Calculated properties

formula	symmetry	case	functional	remark	initial-state C 1s binding-energy shift from the perfect crystal (mean over 2 atoms 2.6 Å from the defect's centre, the lower in value of 2 sorts there) [eV]	initial-state C 1s binding-energy shift from the perfect crystal (mean over 2 atoms 2.6 Å from the defect's centre, the higher in value of 2 sorts there) [eV]	initial-state C 1s binding-energy shift from the perfect crystal (one atom 3.5 Å from the defect's centre, the lower in value of 2 sorts there) [eV]	initial-state C 1s binding-energy shift from the perfect crystal (mean over 2 atoms 3.5 Å from the defect's centre, the higher in value of 2 sorts there) [eV]	initial-state C 1s binding-energy shift from the perfect crystal (mean over 2 atoms 3.9 Å from the defect's centre) [eV]	initial-state C 1s binding-energy shift from the perfect crystal (one atom 4.1 Å from the defect's centre) [eV]
4H-SiC	P63mc	S on C's site next to interstitial F, 4H polytype, charge +1, on the C site with 4 Si at 1.88 to 1.90 Å	r²SCAN	such values missed their lab check	0.10	0.41	-0.06	0.64	0.62	0.58